crystal  system  theory  remark  energy relative to the start at s = 5.48 Å [meV per 5-atom cell]
an α-In2Se3-type monolayer of In2Se3  at -2% biaxial strain, uniform polarization reversal at fixed lattice, starting with the fourfold metal below and sixfold above, s is the path length over all atoms  r2SCAN+rVV10  not checked against measurements  0